DFT results

According to PBEsol ΔSCF on r2SCAN+rVV10 geometries, a surface Hf atom (bonded to 6 O; 1.7 Å below the adsorbate-free surface's top heavy atom) beside intact adsorbed O3 on aminated m-HfO₂(001) with 3.8 bridging NH₂/nm² and 3.8 bridging OH/nm² (coverage 0.95 per nm²) (remark: its lab check passed, but had no case like this; the surface is metastable, as it has a lower form; at best metastable, as a reacted form is lower; a bond of the surface opens; less sure for a transition metal in a compound) has a Hf 4f7/2 binding energy shift relative to the substrate peak of 0.01 eV.